Computed values

trigonal CTiW (P3m1)
functional: PBEsol
lattice constant a: 2.983 Å
lattice constant c: 4.793 Å
density: 10.96 g/cm³
mean distance to the nearest neighbour: 2.105 Å
shortest distance between two atoms: 2.099 Å

Ni (Fm-3m), Au substituting for Ni, 1 in 27
functional: PBEsol
lattice constant a: 3.492 Å
mean distance from the doped site to its 12 nearest neighbours: 2.523 Å
change in volume per atom: 2.594 %

CsCl-type FeRh, substitutional Ag on the Rh site, sublattice concentration 1/16
functional: PBEsol
lattice constant a: 2.969 Å
mean distance from the doped site to its 8 nearest neighbours: 2.613 Å
change in volume per atom: 0.611 %

Ge2N2O (Cm), Cl substituting for O, 1 in 6
functional: PBEsol
lattice constant a: 5.854 Å
lattice constant b: 9.647 Å
lattice constant c: 5.189 Å
mean distance from the doped site to its 2 nearest neighbours: 2.351 Å
change in volume per atom: 4.902 %

orthorhombic ordered WS₁.₅Se₀.₅ (Pmn2₁)
functional: PBE+D3(BJ)
lattice constant a: 3.184 Å
lattice constant b: 12.35 Å
lattice constant c: 5.509 Å

hexagonal PtSbSr (P6̄m2), biaxially strained by +0.75% in the ordered crystal's own (0001) plane
functional: PBEsol
lattice constant a: 4.545 Å
lattice constant c: 4.395 Å
lab value: unstrained PtSbSr (ordered AlB2 type, P-6m2): a = 4.504, c = 4.507 Å

monoclinic CoNiSi₄ (C2/m)
functional: PBEsol
lattice constant a: 12.50 Å
lattice constant b: 3.768 Å
lattice constant c: 6.540 Å
density: 5.035 g/cm³
mean distance to the nearest neighbour: 2.293 Å
β of the conventional cell: 100.0 °

orthorhombic CoFeNiPt (Pmmm)
functional: PBEsol
lattice constant a: 3.583 Å
lattice constant b: 3.608 Å
lattice constant c: 3.685 Å